Computed values

Compound & Symmetry & Case & Theory & Result \\
\hline
sulvanite copper niobium selenide & P-43m, #215 & conduction-band electrons & r²SCAN+SOC & maximum PF/τ at 300 K 14 ×10¹⁰ W/(m K² s); maximum PF/τ at 600 K 33 ×10¹⁰ W/(m K² s); maximum PF/τ at 900 K 42 ×10¹⁰ W/(m K² s) \\
ZnBeS2 & Pna21, #33 & conduction-band electrons & HSE06+SOC & maximum PF/τ at 300 K 26 ×10¹⁰ W/(m K² s); maximum PF/τ at 600 K 67 ×10¹⁰ W/(m K² s); maximum PF/τ at 900 K 100 ×10¹⁰ W/(m K² s) \\
MgCdZn2O4 & I-42m, #121 & valence-band holes & HSE06+SOC & maximum PF/τ at 300 K 17 ×10¹⁰ W/(m K² s); maximum PF/τ at 600 K 45 ×10¹⁰ W/(m K² s); maximum PF/τ at 900 K 64 ×10¹⁰ W/(m K² s) \\
Sb3AsS6 & Pmc21, #26 & valence-band holes & HSE06+SOC & maximum PF/τ at 300 K 10 ×10¹⁰ W/(m K² s); maximum PF/τ at 600 K 18 ×10¹⁰ W/(m K² s); maximum PF/τ at 900 K 29 ×10¹⁰ W/(m K² s) \\
Ca6TeSe5 & C2/m, #12 & conduction-band electrons & r²SCAN+SOC & maximum PF/τ at 300 K 11 ×10¹⁰ W/(m K² s); maximum PF/τ at 600 K 28 ×10¹⁰ W/(m K² s); maximum PF/τ at 900 K 48 ×10¹⁰ W/(m K² s) \\
Sr2MgMoO6 & I4/m & holes & r²SCAN+SOC & maximum PF/τ at 300 K 30 ×10¹⁰ W/(m K² s); maximum PF/τ at 600 K 55 ×10¹⁰ W/(m K² s); maximum PF/τ at 900 K 65 ×10¹⁰ W/(m K² s) \\
RbNa2BO3 & Pmmn, #59 & valence-band holes & r²SCAN+SOC & maximum PF/τ at 300 K 9.8 ×10¹⁰ W/(m K² s); maximum PF/τ at 600 K 21 ×10¹⁰ W/(m K² s); maximum PF/τ at 900 K 24 ×10¹⁰ W/(m K² s) \\
monoclinic indium monoselenide & - & valence-band holes & r²SCAN+SOC & (S²σ/τ)_max at T = 300 K subject to abs(S) ≥ 100 μV/K 6.9 ×10¹⁰ W/(m K² s); (S²σ/τ)_max at T = 600 K subject to abs(S) ≥ 100 μV/K 26 ×10¹⁰ W/(m K² s) \\